Calculated properties

r²SCAN predicts that Fe$_{8}$MnTa$_{3}$ (R3m) has a net magnetization of 1.45 T and a spin polarisation P(E$_{F}$) of 12 %.